Computed values

When a sheet of AuBr (space group P42/ncm) (4 layers) is calculated with rev-vdW-DF2, the average electron effective mass is 0.61 m_0.

We ran r²SCAN on orthorhombic Li4TeSeO8 (space group Amm2) and found that its average electron effective mass is 0.72 m_0.

We ran RPBE on monoclinic ScGaInN3 (space group Pm) (remark: doubtful) and found that its average electron effective mass is 0.14 m_0.

We ran PBE+D3(BJ) on a two-dimensional crystal of monoclinic WMoS3Se (space group Pm) (1L) (remark: doubtful) and found that its average electron effective mass is 0.48 m_0.

We ran vdW-DF-C09 on GaAl5PSb3As2 (space group Pm) and found that its average electron effective mass is 0.09 m_0.

When triclinic Ta3NbN4O4 (space group P1) is calculated with PBE (remark: doubtful), the average electron effective mass is 0.92 m_0.

When a sheet of B2CSe (space group R3m) (1 layer) is calculated with PBE, the average electron effective mass is 0.44 m_0.

When a sheet of Hf3ZrSe5S3 is calculated with r²SCAN, the average electron effective mass is 0.37 m_0.

When rhombohedral AlInGa2S6 (space group R3) is calculated with PBE+D3(BJ), the average electron effective mass is 0.11 m_0.

When cubic B4PN3 (space group P-43m) is calculated with PBE, the average electron effective mass is 0.36 m_0.

When trigonal selenium (space group P3221) is calculated with r2SCAN+D3(BJ) (remark: doubtful: it relaxed to a cell whose proportions differ from the given one's by over 8%), the average electron effective mass is 0.22 m_0.

We ran LDA on monoclinic Pb5S4Se (space group C2/m) (remark: doubtful: the gap is so narrow that the bands may be inverted) and found that its average electron effective mass is 0.12 m_0.

We ran RPBE on SiGe2N4 (space group P21/m) and found that its average electron effective mass is 0.34 m_0.

We ran PBEsol on cubic SnPb3F8 (space group Pm-3m) and found that its average electron effective mass is 0.68 m_0.

When ZrPtS2Se2 (space group Pm) is calculated with MS2, the average electron effective mass is 0.39 m_0.

We ran r²SCAN on β-tin(IV) nitride (remark: doubtful: the gap is so narrow that the bands may be inverted) and found that its average electron effective mass is 0.09 m_0.